First-principles data

r²SCAN predicts that monoclinic PtNiGeSi (P2$_{1}$/m) (+3% axial strain in the [010] direction) has a longest center-to-vertex distance in the Pt coordination polyhedron of 2.934 angstrom and a strain averaged over the two transverse directions of -1.007 %.
rev-vdW-DF2 predicts that monoclinic HfPtS$_{4}$ (P2/m) (biaxial ε$_{∥}$ = +1.2%, (100) plane) has a longest center-to-vertex distance in the Pt coordination polyhedron of 2.451 angstrom and a strain along the (100) plane normal of -1.099 %.
GGA-PBEsol predicts that orthorhombic Fe$_{9}$PtSn$_{2}$ (Cmmm) (+1.2% axial strain in the [100] direction) has a longest center-to-vertex distance in the Pt coordination polyhedron of 2.661 angstrom and a strain averaged over the two transverse directions of -0.357 %.
GGA-PBEsol predicts that PtNiSi2 (Pmn21) (-1% uniaxial strain along [010]) has a longest center-to-vertex distance in the Pt coordination polyhedron of 2.802 angstrom and a strain averaged over the two transverse directions of 0.369 %.
PBE+D3(BJ) gives monoclinic ZrPt$_{3}$Se$_{8}$ (P2/m) (under 2 GPa pressure) a longest center-to-vertex distance in the Pt coordination polyhedron of 2.593 angstrom and a dilatation ΔV/V of -3.841 %.
GGA-PBEsol predicts that monoclinic Co$_{2}$PtNiSi$_{4}$ (Pm) (biaxial ε$_{∥}$ = -0.5%, (001) plane) has a longest center-to-vertex distance in the Pt coordination polyhedron of 2.814 angstrom and a strain along the (001) plane normal of 0.461 %.
GGA-PBE predicts that orthorhombic RhPtPb$_{4}$ (Cmme) (+2% axial strain in the [100] direction) has a longest center-to-vertex distance in the Pt coordination polyhedron of 3.045 angstrom and a strain averaged over the two transverse directions of -0.677 %.
PBE+D3(BJ) predicts that monoclinic TiPtTe$_{4}$ (P2/m) (under 6 GPa pressure) has a longest center-to-vertex distance in the Pt coordination polyhedron of 2.743 angstrom and a dilatation ΔV/V of -8.745 %.
GGA-PBEsol predicts that orthorhombic PtPdSnSi (Pmc2$_{1}$) (biaxial ε$_{∥}$ = -1%, (010) plane) has a longest center-to-vertex distance in the Pt coordination polyhedron of 2.955 angstrom and a strain along the (010) plane normal of 1.214 %.
GGA-PBEsol predicts that CoPtNi6Si8 (Pm) (at 2.5 GPa) has a longest center-to-vertex distance in the Pt coordination polyhedron of 2.762 angstrom and a dilatation ΔV/V of -1.280 %.
GGA-PBE gives MnP-type platinum monogermanide (Pnma) (+1% axial strain in the [010] direction) a longest center-to-vertex distance in the Pt coordination polyhedron of 3.037 angstrom and a strain averaged over the two transverse directions of -0.360 %.
GGA-PBEsol predicts that ZrPtSi (Pnma) (+3% biaxial strain in the (001) plane) has a longest center-to-vertex distance in the Pt coordination polyhedron of 2.621 angstrom and a strain along the (001) plane normal of -1.928 %.